{"formula": "NH4HF2", "sg": "Pmna", "xc": "r2SCAN+rVV10", "ratio of bulk to shear moduli (K/G)": 2.56, "longitudinal wave velocity [km s⁻¹]": 5.25, "transverse speed of sound [km s⁻¹]": 2.66, "average sound velocity [km s⁻¹]": 2.98, "T_D [K]": 456, "minimum lattice thermal conductivity κ_min [W m⁻¹ K⁻¹]": 1.6}
{"formula": "RuSi", "sg": "Immm, no. 71", "xc": "r²SCAN", "density of states at the Fermi level [per eV per atom]": 0.38}
{"formula": "LaSn₂Bi₂", "sg": "Cmcm, no. 63", "xc": "r2SCAN+rVV10", "reflectance at 450 nm [%]": 68, "reflectance at 550 nm [%]": 69, "reflectance at 633 nm [%]": 73, "reflectance at 650 nm [%]": 73}
{"formula": "TlCo₃O₆", "sg": "C2/m, no. 12", "xc": "r2SCAN+U", "stiffness coefficient c11 [GPa]": 317, "stiffness coefficient c12 [GPa]": 84.7, "stiffness coefficient c13 [GPa]": 65.6, "stiffness coefficient c22 [GPa]": 329, "stiffness coefficient c23 [GPa]": 69.2, "stiffness coefficient c33 [GPa]": 209}
{"formula": "KLi₃Pa₂S₆", "sg": "C2/m, no. 12", "xc": "r²SCAN", "electron DOS effective mass [m0]": 7.8, "effective density of states at the conduction band edge at room temperature [per cm³]": 5.5e+20, "energy difference from the first conduction band to the next with the same spin [eV]": 0.00, "energy offset to the CBM of the other spin channel [eV]": 0.31, "hole eff. mass [m0]": 17, "m_h* (DOS) [m0]": 12}
{"formula": "galenobismutite (PbBi₂S₄)", "xc": "r2SCAN+rVV10", "electron DOS effective mass [m0]": 0.43, "effective density of states at the conduction band edge at room temperature [per cm³]": 7.1e+18, "energy offset of the second conduction band from the first [eV]": 0.00, "hole eff. mass [m0]": 0.68, "m_h* (DOS) [m0]": 1.7, "effective density of states in the valence band at room temperature [per cm³]": 5.6e+19}
{"formula": "Y2IrAu3Ga4", "sg": "P-4m2", "xc": "r²SCAN", "ρλ along the worst axis [×10⁻¹⁶ Ω m²]": 17.0}
{"formula": "CuScOSe", "sg": "P4/nmm, no. 129", "xc": "r²SCAN", "ratio of bulk to shear moduli (K/G)": 2.75, "longitudinal wave velocity [km s⁻¹]": 5.11, "transverse speed of sound [km s⁻¹]": 2.53, "average sound velocity [km s⁻¹]": 2.84, "T_D [K]": 344, "minimum lattice thermal conductivity κ_min [W m⁻¹ K⁻¹]": 0.94}